Q: What does GGA-PBEsol give for C at the Si position in NiSi (Pmmn) (1 out of 16)?
A: The DOS near E$_F$ (about ±0.4 eV) is 0.289 states/eV per atom.

Q: What does HSE give for In$_3$TiSc$_{12}$ (P4/mmm)?
A: The DOS near E$_F$ (about ±0.4 eV) is 1.056 states/eV per atom.

Q: What does r²SCAN give for As substituting for Ge (4-fold site) in Ti2IrGe2 (C2/m) (1 in 12)?
A: The DOS near E$_F$ (about ±0.4 eV) is 0.585 states/eV per atom.

Q: What does HSE03+SOC give for Al$_6$PtSr (P4/mmm)?
A: The DOS near E$_F$ (about ±0.4 eV) is 0.263 states/eV per atom.

Q: What does rVV10 give for In$_2$Mg$_2$Co (P4/mmm)?
A: The DOS near E$_F$ (about ±0.4 eV) is 0.514 states/eV per atom and the largest normal-mode wavenumber at the simulation cell's Brillouin-zone center is 366.0 1/cm.

Task: estimate the HSE result for a neutral Ni-site vacancy (site 1 of 5) in Ni$_{10}$ScLa (Pmmm) (24-site supercell) (remark: doubtful: the cells may be in different spin or electronic states, so their differences needn't come from the stated change).
Answer: DOS near E$_F$ (about ±0.4 eV) 0.353 states/eV per atom, spin polarization around the Fermi energy -22.46 %, net spin magnetic moment per cell 10.12 Bohr magnetons and maximum atom-resolved spin moment 0.808 Bohr magnetons

Q: What does r²SCAN give for C at the B position in Mn$_2$LaBSi$_2$ (P4/mmm) (1 out of 4) (remark: doubtful: the cells may be in different spin or electronic states, so their differences needn't come from the stated change)?
A: The DOS near E$_F$ (about ±0.4 eV) is 0.474 states/eV per atom, the spin polarization around the Fermi energy is 12.06 %, the net spin magnetic moment per cell is 7.85 Bohr magnetons and the maximum atom-resolved spin moment is 1.238 Bohr magnetons.

Task: estimate the MS-B86bl result for Sc$_2$AsO (R$\bar{3}$m).
Answer: DOS near E$_F$ (about ±0.4 eV) 0.374 states/eV per atom